First-principles data

| formula | system | theory | remark | complex binding energy (positive means attraction) for S_O⁶⁺ + F_i⁻ -> (S_O-F_i)⁵⁺ [eV] |
|---|---|---|---|---|
| monoclinic HfO2 | S–F complex (S_O–F_i) | HSE | S_O–F_i(+5) can rearrange into a lower defect; the host may rearrange around S_O–F_i(+5); S_O–F_i(+5) may not be converged; S_O–F_i can rearrange into a lower defect; the host may rearrange around S_O(+6); S_O(+6) may not be converged; F_i can rearrange into a lower defect | 2.89 |